Crystal, Symmetry, Case, Theory, Result
MnRh2Al4, "R-3m, rhombohedral", -, mBEEF, density of states within about 0.2 eV of the Fermi level 0.298 states/eV per atom; spin polarisation near the Fermi level -29.79 %; largest spin moment on one atom 3.445 μB
Ni3AgSn2Sb, Cm, +3% biaxial strain in the (100) plane, r2SCAN, "density of states within about 0.2 eV of the Fermi level 0.431 states/eV per atom; energy relative to the unstrained cell 13.89 meV/atom; mean in-plane stress, positive in tension 4.105 GPa"
YCu4Al2, "I4/mmm, tetragonal", "(001) plane strained biaxially by -3.6%, remaining dimensions unchanged", PBEsol, "density of states within about 0.2 eV of the Fermi level 0.368 states/eV per atom; energy relative to the unstrained cell 41.48 meV/atom; mean in-plane stress, positive in tension -13.71 GPa"
Mo3Ru4Co, "Cmm2, orthorhombic", -, OFR2, density of states within about 0.2 eV of the Fermi level 0.924 states/eV per atom